Simulation summary

Crystal & Space group & Theory & net spin moment [μB per atom] \\
\hline
AuGeSb$_{2}$Se$_{5}$ & P2/m, no. 10 & r2SCAN+rVV10 & 0.00 \\
Li1 N1 O2 & Imm2, no. 44 & r2SCAN+D4 & 0.00 \\
Na2BeSiO4 & I-4 & HSE & 0.00 \\
LiPaO$_{3}$ & R3c, no. 161 & GGA-PBEsol & 0.00 \\
BaMo$_{3}$As$_{3}$ & P6$_{3}$/m, no. 176 & r2SCAN+rVV10 & 0.00 \\
CsIn(SeO$_{3}$)$_{2}$ & R$\bar{3}$m, no. 166 & r2SCAN+rVV10 & 0.00 \\
Pd2CuZn & I-4m2 & r²SCAN & 0.00 \\
Mg$_{2}$GaSbO$_{6}$ & R3, no. 146 & HSE & 0.00 \\